Calculated properties

beta-HgS [F-43m] (-0.75% biaxial strain in the (001) plane) was studied in r²SCAN, where its strain-induced change in total energy equals 0.355 meV per atom and its mean in-plane normal stress in the tension-positive convention equals -0.287 GPa. alpha-N [Pa-3] (at 1.5 GPa) was studied in DFT-LDA, where its volume equals 14.0 Å^3/atom. Within PET-OMat-S (machine-learned potential), In2MgSiTeSe3 [Cm] is found to have a formation energy of -0.53 eV atom⁻¹. Within r²SCAN, Ba3Ge2Si2 [Immm] (+2.25% biaxial strain in the (001) plane) is found to have a volume of 30.4 Å^3/atom. NbTlNa2O4 [I-42m] (-1% biaxial strain in the (110) plane) was studied in mTASK, where its theoretical VBM–CBM gap equals 5.48 eV. CdPbSe2 [P6_3mc] (-1.5% uniaxial strain along [11-20]) was studied in GGA-PBEsol (remark: doubtful), where its average electron effective mass equals 0.25 m_e. ZnPb2MgS4 [I-4] (at 2 GPa) was studied in GGA-PBEsol (remark: doubtful), where its directional harmonic mean hole mass ⟨1/mh*⟩⁻¹ equals 1.570 m_e. Within GGA-PBEsol, Pd5YMgAsP [P4mm] is found to have a DOS near EF (about ±0.2 eV) of 0.263 states/eV per atom.